Computed values

## Tm4AsS3 (Cmmm, No. 65)
r2SCAN+rVV10 results
formation energy per atom: -2.15 eV atom⁻¹

## LaKSe2 (R-3m, No. 166)
HSE06 hybrid DFT results
calculated smallest direct band-gap energy Eg,dir: 3.45 eV
calculated Eg^SOC: 2.88 eV

## La2SbCl2 (P-3m1, No. 164)
r2SCAN+rVV10 results
calculated electronic band gap: 0.00 eV

## Dy5BS4 (I4/m, No. 87)
r2SCAN meta-GGA results
K0: 96 GPa

## SnNiZr (P63mc, No. 186)
r2SCAN meta-GGA results
K0: 123 GPa

## InZn2PN4 (I-4, No. 82)
HSE06 hybrid DFT results
V/N: 11.6 Å³ per atom

## CrP3O9 (P21/c, No. 14)
r2SCAN+U results
remark: the magnetic order is undecided
net spin moment: 0.00 μ_B/atom

## MgCu2-type Al2Sc
r2SCAN+rVV10 results
V/N: 17.9 Å³ per atom